a bilayer of SnSSe (Se-Sn-S from the bottom) on ZrS2 in AbC AbC stacking, sites lettered from the bottom, anions in capitals, strained to a common lattice
functional: HSE06 on r²SCAN+rVV10 geometries
remark: not checked against measurements
computed E_g: 1.41 eV

m-zirconia, substitutional C on the O site neighboring substitutional Cl on the O site, charge 0, spin 1/2, on the O site with 4 Zr at a mean 2.21 Å and the O site with 3 Zr at a mean 2.09 Å, about C1 symmetry, nucleus: Zr with 6 O at 2.07 to 2.36 Å and 1 C at 2.21 Å, 2.21 Å from the atom with the most spin
functional: r²SCAN on HSE06 geometries
remark: this charge is never the stable one; the isotropic part is numerically unsure by about 3 MHz; the isotropic part lacks core polarization; in a test radical the isotropic part was over 25% off the all-electron value
isotropic component of the ⁹¹Zr hyperfine tensor: -105 MHz

a-Ga₂O₃, O atom (bonded to 3 Ga; 2.73 Å from the defect) at an O vacancy (charge +2; the missing O was bonded to 3 Ga; nearest metals Ga at 2.2 Å, Ga at 2.5 Å, Ga at 2.5 Å, Ga at 3.0 Å and Ga at 3.6 Å)
functional: HSE06 on r²SCAN geometries
remark: such values missed their lab check; a learned potential made the glass
NQCC C_Q for ¹⁷O: 6.39 MHz

reaction Ir(hfac)(CO)2(g) + 7/4 O2(g) → Ir(s) + CF3CHO(g) + 3/2 CF2O(g) + 3/2 CO2(g) + 2 CO(g), hfac: hexafluoroacetylacetonate
functional: ωB97M-V with measured sublimation enthalpies
remark: this method missed its lab check
enthalpy change of the reaction at 298 K: -6.32 eV

a shorted capacitor of wurtzite Al0.67Sc0.33N (0001) between Mo(110) electrodes, 8 cation planes thick, ordered alloy with zigzag chains of the rarer cation, at +2% biaxial strain, bcc Mo strained to fit the film, abrupt single-domain model
functional: RPBE on r²SCAN+rVV10 geometries
remark: not checked against measurements; the electrode is strained by up to 5.7%
E_z in the film (+z along the out-of-plane polarization): 1.4 MV/cm

h-boron nitride, substitutional C on the B site neighboring a B vacancy defect, at the measured lattice, charge -1, Cs symmetry, local vibrational mode: the only one, mainly a stretch of N-C
functional: hybrid DFT (HSE06)
vibrational frequency in the harmonic approximation: 1691 cm-1

orthorhombic dimolybdenum carbide (Pbcn, no. 60), interstitial S diffusion, at rest S takes a site of C and pushes that atom out, in the fastest direction, along [001], under 1 bar of S2, as if the solution stayed dilute and no compound formed
functional: PBEsol + harmonic transition-state theory on rescaled r²SCAN geometries and vibrations
remark: not checked against measurements; the lowest interstitial has a host atom off its site, which may take a high barrier to reach; in the undisturbed crystal it would dissolve less, bind to vacancies more strongly and perhaps move faster; one saddle of the network is mostly a move of host atoms, with an assumed prefactor; reaching this path from the most stable site may cost more
log₁₀[Φ/(atoms m⁻¹ s⁻¹)] at 100 °C: -27.7
log₁₀[Φ/(atoms m⁻¹ s⁻¹)] at 400 °C: -7.7
log₁₀[Φ/(atoms m⁻¹ s⁻¹)] at 800 °C: 1.5

Σ = 5 (210) symmetric tilt boundary about [001] in fcc copper decorated with substitutional tantalum, one Ta atom per 0.14 nm² of boundary, pulled along its normal at 0 K with the lateral lattice held, 30-site bicrystal 3.6 Å across at its narrowest with boundaries 12 Å apart
functional: DFT (r2SCAN)
remark: not checked against measurements; usually a few % past an instability
ideal tensile strength (ITS, max. normal stress): 22.0 GPa

substrate-free Hf₀.₅Zr₀.₅O₂ film with a thickness of 6 cation layers, cut parallel to the (001) plane of the polar Pca21 crystal, polar axis c, Hf and Zr in alternate planes, 1×2 cell, with 2 × (OH⁻ added on the positive face and H⁺ added on the negative face), doped with 1 Be for Hf and 1 O vacancy per 53 Å² cell, dopants in the outermost cation layer at the polarization's positive face
functional: one-shot HSE06 on r²SCAN+rVV10 orbitals and geometries
remark: the same calculation in r2SCAN+rVV10 missed its lab check; includes a lasting rearrangement of the host; the doped film is only metastable with the dopants in the middle; includes a rearrangement of a face with the dopants in the middle
E_seg(Be) vs. slab center, negative means segregation is favored: -0.971 eV per Be

fluorinated (111)-oriented bixbyite In₂O₃ surface with 3.4 μ-F per nm², O atom (in CHO2; bonded to C, and to In of the surface; one of 2 alike) of reacted HCOOH (split into CHO2 (on In) and H (on O)), coverage 0.56 per nm²
functional: PBEsol ΔSCF on r²SCAN+rVV10 geometries
remark: not checked against measurements; other products may be lower
O 1s core-level shift (CLS) from the line of O bound to C in gas-phase HCOOH: -1.29 eV

O vacancy near the interface between amorphous Al₂O₃ and bixbyite In₂O₃(001), Al₂O₃ on top, 3.1 Å into the amorphous Al2O3 from interface 2, at a site bonded to 3 Al
functional: DFT (r2SCAN)
remark: one site in one model; shallow levels aren't counted; a lower structure may be missing
thermodynamically stable charge state for all Fermi levels in the gap of bixbyite In₂O₃: 2 e

m-HfO₂(-111) fluorinated to 18.3 F per nm², reaction Hf(SCH3)3* + F* + CH3SH(g) → Hf(SCH3)4* + HF(g) at a top Hf atom (originally bonded to 6 F; already out on the surface, 6.3 Å from its lattice site), in a rebuilt form of the surface, 1.31 nm² cell
functional: HSE06-D3(BJ)//r²SCAN+rVV10
remark: not checked against measurements; includes a rearrangement of the surface; the surface has many rebuilt forms, and lower ones may exist; the surface is metastable, as it has a lower form
reaction energy for uptake of the ligand: 0.61 eV